| crystal | symmetry | functional | result |
|---|---|---|---|
| lead silicofluoride | #166 | r²SCAN shifted to the HSE06 gap+SOC | no(589 nm) 1.63; refractive index at 589 nm for light polarized along c 1.67 |
| GaVMoO6 | #102 | r²SCAN+U shifted to the HSE06 gap | no(589 nm) 2.87; refractive index at 589 nm for light polarized along c 2.92 |
| YSbI6 | C2 | r²SCAN shifted to the HSE06 gap+SOC | index of refraction at 589 nm for light polarized perpendicular to the ab-plane 2.60; refractive index for 589 nm light polarised parallel to the b-axis 2.72; refractive index na at 589 nm 2.73 |
| Tl3La2BiS6 | C2/m | r²SCAN+rVV10 shifted to the HSE06 gap | n(589 nm) at 47° from c 3.14; refractive index for 589 nm light polarised parallel to the b-axis 3.14; real part of the refractive index at 589 nm with the electric field 29° off the a axis 3.18 |
| CuMn3Br8 | #12 | r²SCAN+U+rVV10 shifted to the HSE06 gap | n(589 nm) at 6° from c 2.03; refractive index for 589 nm light polarised parallel to the b-axis 2.17; refractive index at 589 nm nearly parallel to a* 2.22 |
| Cs2Cu2SeS | #38 | r²SCAN+rVV10 shifted to the HSE06 gap | refractive index na at 589 nm 2.49; refractive index for 589 nm light polarised parallel to the b-axis 1.90; refractive index at 589 nm for light polarized along c 2.13 |
| Cs4HgAs2 | #166 | r²SCAN+rVV10 shifted to the HSE06 gap | no(589 nm) 2.66; refractive index at 589 nm for light polarized along c 3.63 |
| Sr2DySbO6 | #14 | r²SCAN shifted to the HSE06 gap | refractive index approximately perpendicular to (001) at a wavelength of 589 nm 1.89; refractive index for 589 nm light polarised parallel to the b-axis 1.90; real part of the refractive index at 589 nm with the electric field 5° off the a axis 1.90 |